First-principles data

When a neutral La vacancy (site 2 of 2) in La2AgIn3 (space group P3m1) (36-atom cell, from the pure elements) is calculated with BEEF-vdW (remark: doubtful: it includes the strain energy of another functional's geometry), the defect formation energy is 2.40 eV.
When the neutral In self-interstitial in CoNi2InSb (space group P-6m2, hexagonal) (30-atom host supercell, chemical potentials taken from the elemental phases) is calculated with SCAN (remark: doubtful: it includes the strain energy of another functional's geometry), the defect formation energy is 0.05 eV.
We ran PET-OMat-S+D3(BJ) (machine-learned potential) on the neutral Se vacancy (6-fold site) in Sb4Se3 (space group R-3m, rhombohedral) (28-atom cell, Sb-rich growth conditions) and found that its defect formation energy is 1.51 eV.
When the neutral Te self-interstitial in BeHg6Te7 (space group R3, rhombohedral) (28-atom host supercell, chemical potentials taken from the elemental phases) is calculated with r2SCAN+SOC (remark: doubtful: it includes the strain energy of another functional's geometry), the defect formation energy is 1.48 eV.
We ran HSE06 on the neutral Cd vacancy (6-fold site) in CdZnSiO4 (space group Cm, monoclinic) (28-atom host supercell, chemical potentials taken from the elemental phases) (remark: doubtful: it includes the strain energy of another functional's geometry) and found that its defect formation energy is 4.90 eV.
When a neutral Zr vacancy in ZrPd2 (space group I4/mmm) (27-atom cell, Pd-rich) is calculated with HSE06 (remark: doubtful: it includes the strain energy of another functional's geometry), the defect formation energy is 1.69 eV.
When the neutral Bi vacancy in CaMn2Bi2 (space group P-3m1, trigonal) (30-atom host supercell, chemical potentials taken from the elemental phases) is calculated with r2SCAN, the defect formation energy is 3.06 eV.
When a neutral Mo-on-W antisite in ordered W0.5Mo0.5Si (space group P4mm, tetragonal) (32-atom host supercell, chemical potentials taken from the elemental phases) is calculated with r2SCAN+SOC (remark: doubtful: it includes the strain energy of another functional's geometry), the defect formation energy is -0.33 eV.